Calculated properties

formula  system  theory  remark  result
amorphous Ga-Zn oxide (Ga:Zn = 1:2)  O atom (bonded to 4 Zn; 3.49 Å from the defect) at interstitial H (charge +1; as a hydroxyl; nearest metals Ga at 2.2 Å, Ga at 2.4 Å, Zn at 2.5 Å, Zn at 2.7 Å and Zn at 2.9 Å)  LAK on r2SCAN geometries  such values missed their lab check; a learned potential made the glass; the sign means little, as η is near 1  C_Q(¹⁷O) -1.31 MHz
indium gallium oxide (amorphous, 2 In per 1 Ga)  O atom (bonded to 3 In; 3.89 Å from the defect) at interstitial H (charge -1; as a hydroxyl; nearest metals In at 2.8 Å, In at 2.8 Å, In at 3.0 Å, In at 3.0 Å and In at 3.2 Å)  DFT (r2SCAN)  such values missed their lab check; a learned potential made the glass; metals trap two of the electrons, and in HSE06 such forms are almost never as stable as charge +1; includes a lasting rearrangement of the glass  C_Q(¹⁷O) 5.24 MHz; electric field gradient asymmetry parameter 0.60
gallium zinc oxide (amorphous, 5 Ga per 1 Zn)  O atom (bonded to 2 Ga and 1 Zn; 2.80 Å from the defect) (the lower in coupling of 2 such) at interstitial H (charge -1; as H on metal; nearest metals Zn at 1.6 Å, Ga at 1.8 Å, Ga at 2.7 Å, Ga at 2.8 Å and Ga at 2.8 Å)  DFT (r2SCAN)  such values missed their lab check; a learned potential made the glass; usually not the lowest form at this charge  C_Q(¹⁷O) 4.66 MHz; electric field gradient asymmetry parameter 0.52
indium zinc oxide (amorphous, 2 In per 1 Zn)  O atom (bonded to 4 In at 2.11 to 2.25 Å), defect-free quenched configuration #3  LAK on r2SCAN geometries  such values missed their lab check; a learned potential made the glass  C_Q(¹⁷O) -1.88 MHz
amorphous multicomponent oxide with In, Ga and Zn cations in a mole ratio of 1:4:1  O atom (bonded to 2 Ga and 2 Zn at 1.82 to 2.31 Å), defect-free quenched configuration #3  LAK on r2SCAN geometries  such values missed their lab check; a learned potential made the glass; the sign means little, as η is near 1  C_Q(¹⁷O) -4.14 MHz
gallium zinc oxide (amorphous, 2 Ga per 1 Zn)  O atom (bonded to 3 Ga; 3.97 Å from the defect) at an O vacancy (charge 0; the missing O was bonded to 2 Ga and 1 Zn; nearest metals Ga at 1.4 Å, Zn at 1.7 Å, Ga at 1.8 Å, Zn at 3.3 Å and Ga at 3.5 Å)  LAK on r2SCAN geometries  such values missed their lab check; a learned potential made the glass  C_Q(¹⁷O) 4.66 MHz
indium gallium oxide (amorphous, 1 In per 5 Ga)  O atom (bonded to 3 Ga at 1.80 to 1.91 Å), defect-free quenched configuration #5  LAK on r2SCAN geometries  such values missed their lab check; a learned potential made the glass  C_Q(¹⁷O) 4.25 MHz
amorphous In-Ga-Zn oxide (In:Ga:Zn = 2:3:1)  O atom (neighbours Ga at 1.92 Å (which has 4 O), Ga at 1.95 Å (5 O), In at 2.19 Å (6 O), Zn at 2.39 Å (4 O); 2.42 Å from the defect) at interstitial H (charge -1; as H on metal; nearest metals Zn at 1.7 Å, Ga at 2.0 Å, In at 2.2 Å, In at 2.3 Å and Zn at 2.9 Å)  HSE06 on r2SCAN geometries  such values missed their lab check; a learned potential made the glass; usually not the lowest form at this charge  C_Q(¹⁷O) 4.73 MHz; electric field gradient asymmetry parameter 0.61
gallium zinc oxide (amorphous, 1 Ga per 1 Zn)  O atom (bonded to 4 Zn; 3.25 Å from the defect) at interstitial H (charge -1; as a hydroxyl; nearest metals Zn at 2.3 Å, Zn at 2.4 Å, Ga at 2.6 Å, Zn at 2.9 Å and Ga at 2.9 Å)  DFT (r2SCAN)  such values missed their lab check; a learned potential made the glass; metals trap two of the electrons; includes a lasting rearrangement of the glass  C_Q(¹⁷O) -2.86 MHz; electric field gradient asymmetry parameter 0.39
amorphous InGaZnO4 of low density (5.53 g/cm³)  O atom (bonded to 1 In, 1 Ga and 1 Zn; 2.50 Å from the defect) at an O vacancy with one H 2.7 Å away (charge -1; as H on metal; the missing O was bonded to 2 In and 1 Zn; the metals nearest to the vacant site are Zn at 1.7 Å, In at 1.7 Å, In at 2.3 Å, Zn at 3.2 Å and In at 3.3 Å)  HSE06 on r2SCAN geometries  such values missed their lab check; a learned potential made the glass; metals trap two of the electrons, and in HSE06 such forms are almost never as stable as charge +1  C_Q(¹⁷O) 5.72 MHz
indium gallium oxide (amorphous, 1 In per 2 Ga)  O atom (bonded to 1 In and 2 Ga at 1.80 to 2.05 Å), defect-free quenched configuration #8  r2SCAN with semicore states  such values missed their lab check; a learned potential made the glass  C_Q(¹⁷O) 5.48 MHz
amorphous multicomponent oxide with In, Ga and Zn cations in a mole ratio of 3:2:1  O atom (bonded to 3 In and 1 Ga at 1.87 to 2.29 Å), defect-free quenched configuration #3  LAK on r2SCAN geometries  such values missed their lab check; a learned potential made the glass  C_Q(¹⁷O) 2.36 MHz